Computed values

According to ωB97X-D3(BJ), a ligand-transfer intermediate in the gas-phase reaction TaHI4 + AlH3 → TaH2I3 + AlH2I (spin singlet, original and newly formed bonds coexisting) has an Al–I separation for the bond created by the reaction of 2.61 Å and an aluminum-iodine bond order from Mayer analysis for the bond that the reaction forms of 0.65.
At the ωB97X-D3(BJ) level, the gas-phase protolysis Al(CH3CH(CH3)O)(CH3)2 + HI → Al(CH3CH(CH3)O)(CH3)I + CH4 shows an Al-I bond length in the first product (bond formed by the reaction) of 2.46 Å, a Mayer bond index for the Al-I bond formed in the first product of 1.15, a q_Hirshfeld(Al) in product 1 of 0.55 e, a length of the new hydrogen–carbon bond in the second reaction product of 1.10 Å and a Mayer bond index for the H-C bond formed in the second product of 1.00.